| crystal | symmetry | system | method | calculated widest gap near the Fermi level [eV] | calculated gap between filled and empty levels [eV] | net spin moment of the cell [μB] | largest spin moment on one atom [μB] | measured |
|---|---|---|---|---|---|---|---|---|
| YAG (Y3Al5O12) | Ia-3d | Zr substituting for Y, 1 in 12 | hybrid DFT (HSE06) | 4.545 | 1.686 | 1 | 0.484 | undoped Y3Al5O12 (Ia-3d): band gap = 6.5 eV |